We ran r2SCAN on Sc4RuIr2Sn (R-3m) and found that its calculated band gap is 0.0 eV.

When orthorhombic AsGeSc2 (Cmcm) is calculated with r2SCAN, the reflectance (450 nm) is 43 %, the reflectance (550 nm) is 45 %, the reflectance (633 nm) is 40 % and the reflectance (650 nm) is 40 %.